With B1WC, we obtain for CsAu$_3$S$_2$ [P-3m1] a calculated electronic band gap of 3.13 eV. Calculations on beta-TiCu$_3$ with HSE06 yield a calculated electronic band gap of 0.00 eV. Calculations on NaH$_2$I [Pmmn] with HSE06 yield a calculated electronic band gap of 5.01 eV. Calculations on MgIn$_2$ZnF$_6$ [Fm-3m] with HISS+SOC yield a calculated electronic band gap of 3.95 eV.